Simulation summary

Compound & Symmetry & System & Method & Remark & Result \\
\hline
3R-CaSi$_{2}$ & - & - & MACE-MPA-0 (machine-learned potential) & - & elastic stiffness constant C$_{44}$ 41.07 GPa; Poisson's ratio (Voigt–Reuss–Hill average) 0.242; polycrystalline longitudinal elastic wave velocity v$_{l}$ 7.373 km s⁻¹; transverse elastic wave velocity in the polycrystal 4.304 km s⁻¹; Debye temperature from elastic constants 507.3 K \\
K$_{3}$CeP$_{2}$S$_{8}$ & P2$_{1}$/c & - & GGA-PBEsol & - & formation energy per atom -1.07 eV/atom \\
Cd$_{5}$HgS$_{3}$Te$_{3}$ & Cm & +1.6% isotropic strain within the (001) plane & HSE06 hybrid DFT & - & theoretical electronic band gap 1.15 eV \\
Co$_{6}$NbSi$_{4}$ & P$\bar{6}$m2 & - & GGA-PBEsol & - & ρ 7.427 g cm⁻³; average distance from each atom to its closest neighbor 2.263 Å; length of lattice vector a 6.418 Å; c lattice constant 3.502 Å; mean Nb-site bond distance (CN = 12) 2.813 Å \\
MoNi$_{2}$ & P6/mmm & - & r2SCAN meta-GGA & - & average DOS within approximately ±0.2 eV of the Fermi level 0.829 states/eV per atom; mean Fermi speed 4.203 10⁵ m/s \\
ordered Mg$_{0.4}$Cd$_{0.6}$S & I$\bar{4}$m2 & - & HSE06 hybrid DFT & - & theoretical electronic band gap 2.87 eV \\
MgSc$_{2}$Rh & P4/mmm & lattice parameters set to MgSc$_{2}$Co values & mBEEF & doubtful & mean Fermi speed 3.061 10⁵ m/s \\
ordered Ge$_{0.6}$Si$_{0.4}$ & Imma & - & GGA-PBEsol & - & atomic volume 21.6 Å³ per atom \\
Nb2PtPd3 & Pmm2 & -0.75% biaxial strain in the (100) plane & r2SCAN meta-GGA & - & first-shell Pt bond distance (max.) 2.846 Å; strain along the (100) plane normal 0.753 % \\
CaWO$_{4}$ & I4$_{1}$/a & uniaxial [001] strain of +3% & GW (G0W0 from PBE) & - & theoretical smallest direct gap 6.119 eV \\
C15 LuNi$_{2}$ & - & - & r2SCAN meta-GGA & without LO-TO splitting & maximum zone-center phonon frequency (no LO-TO splitting) 287 cm-1 \\
RhAl$_{5}$ & P4/mmm & - & DFT-LDA & - & atomic volume 15.1 Å³ per atom \\